HSE06 run on Sb2Ti5Zn (101) surface in I4/mcm, d_slab = 11.4 Å finished: work function φ = 3.73 eV
r2SCAN run on AlAu2GaGe2Se8 in C2 finished: mixing energy relative to AuGaGeSe4 and AuAlGeSe4 in the I-4 structure = 0.087 meV per atom
LDA run on HfMn2Nb (110) surface in Fm-3m, d_slab = 8.7 Å finished: average DOS within approximately ±0.2 eV of the Fermi level = 1.100 states/eV per atom, spin polarisation in the vicinity of the Fermi level = -28.43 %, largest local magnetic moment (spin contribution) = 1.429 Bohr magnetons
HSE06 run on Ga3N2P in P31m finished: calculated direct band gap = 1.161 eV
BLYP run on Al8Mo2W (100) surface in C2/m, d_slab = 4.5 Å finished: work function φ = 3.37 eV
HSEsol run on Cr2FeSe4 in C2/m finished: calculated band gap = 0.69 eV
r2SCAN run on FeGaMnRu in R3m, neutral antisite Fe on the Ga sublattice, supercell of 32 atoms finished: average DOS within approximately ±0.4 eV of the Fermi level = 0.766 states/eV per atom, spin polarisation in the vicinity of the Fermi level = -1.74 %, net magnetic moment of the simulation cell (spin only) = 2.049 Bohr magnetons, largest local magnetic moment (spin contribution) = 3.453 Bohr magnetons
PBEsol run on LaOSe2V in C2/m, Mn substituting for vanadium (12-fold site), substitution level 1/6 finished: average DOS within approximately ±0.4 eV of the Fermi level = 0.549 states/eV per atom, spin polarisation in the vicinity of the Fermi level = 86.62 %, net magnetic moment of the simulation cell (spin only) = 14.09 Bohr magnetons, largest local magnetic moment (spin contribution) = 3.423 Bohr magnetons
HSE06 run on CoNi2Pt3 (010) surface in C2/m, d_slab = 8.0 Å finished: average DOS within approximately ±0.2 eV of the Fermi level = 0.252 states/eV per atom, spin polarisation in the vicinity of the Fermi level = -23.15 %, largest local magnetic moment (spin contribution) = 2.467 Bohr magnetons
PBEsol run on InRhU (10-10) surface in P-62m, d_slab = 6.2 Å (remark: doubtful) finished: average DOS within approximately ±0.2 eV of the Fermi level = 2.362 states/eV per atom, spin polarisation in the vicinity of the Fermi level = 65.39 %
LDA run on Cr3Ge in Pm-3n, Sb substituting for Ge, substitution level 1/8 finished: average DOS within approximately ±0.4 eV of the Fermi level = 0.767 states/eV per atom
EAM (force field) run on Co6FeNi2 in Immm finished: bulk modulus B_0 = 171 GPa
r2SCAN run on In2NiRh4Zn in P4/mmm finished: average DOS within approximately ±0.4 eV of the Fermi level = 0.520 states/eV per atom, spin polarisation in the vicinity of the Fermi level = -51.73 %, largest local magnetic moment (spin contribution) = 1.147 Bohr magnetons
PBEsol run on Ag2Co3 in P3m1, Ni substituting for Co (site 5 of 6), doped with 5.56% nickel finished: average DOS within approximately ±0.4 eV of the Fermi level = 0.882 states/eV per atom, spin polarisation in the vicinity of the Fermi level = -58.94 %, net magnetic moment of the simulation cell (spin only) = 28.52 Bohr magnetons, largest local magnetic moment (spin contribution) = 1.761 Bohr magnetons
r2SCAN run on layered hexagonal MgMoN2, Br substituting for N, substitution level 1/16 finished: a = 2.950 angstrom, c-axis length = 10.85 angstrom, average nearest-neighbor distance at the 6-coordinate dopant site = 2.407 angstrom, change in average atomic volume = 6.003 %
r2SCAN+rVV10 run on GeHf2 in I4/mcm, Ir substituting for Hf, substitution level 1/16 finished: substitutional energy = 1.36 eV